First-principles data

* orthorhombic Rb<sub>2</sub>LiBi (space group Cmcm): MACE-MPA-0 (machine-learned potential) mean atomic volume 41.9 Å^3/atom
* MnRhBi (space group F-43m): SevenNet-l3i5 (machine-learned potential) mean atomic volume 20.4 Å^3/atom
* monoclinic ordered SnS<sub>1.5</sub>Te<sub>0.5</sub> (space group C2/m): HSE06+D3(BJ) formation energy -0.48 eV/atom
* hexagonal TaNi<sub>6</sub>Ga (space group P-6m2): DFT-HSE06 (remark: doubtful: it includes the strain energy of another functional's geometry) formation energy -0.24 eV/atom
* tetragonal SrZrRh<sub>2</sub> (space group P4/mmm): PET-OMat-S (machine-learned potential) K<sub>0</sub> 93 GPa
* Ag4Cl3Br (space group Pm-3m): AM05 maximum zone-centre phonon frequency ω<sub>max</sub> of the modelled cell 162.5 cm-1
* rhombohedral CrNiF<sub>6</sub> (space group R-3): DFT-HSE06 formation energy -2.56 eV/atom
* Na2CsNbO4 (space group I-42m): MACE-MPA-0 (machine-learned potential) lowest optical phonon frequency at Γ (imaginary shown as negative) 81.52 cm-1